We ran r²SCAN+SOC on a neutral Pd antisite on the Cu site (5-fold site) in Cu3Ge4La2Pd (space group P-4m2, tetragonal) (supercell size: 30 atoms) and found that its DOS near E_F (about ±0.4 eV) is 0.418 states/eV per atom.
We ran HSEsol on Ba3Hf2O9Sc (space group P-3m1, trigonal) and found that its DOS near E_F (about ±0.4 eV) is 0.478 states/eV per atom.
When a neutral La vacancy in AsLaORh (space group P4/nmm, tetragonal) (supercell size: 32 atoms) is calculated with rMS-RPBEl, the DOS near E_F (about ±0.4 eV) is 0.359 states/eV per atom.
When a neutral Rh antisite on the Ti site in GaIrRhTi (space group I-4m2, tetragonal) (supercell size: 32 atoms) is calculated with DFT-PBEsol, the DOS near E_F (about ±0.4 eV) is 0.338 states/eV per atom.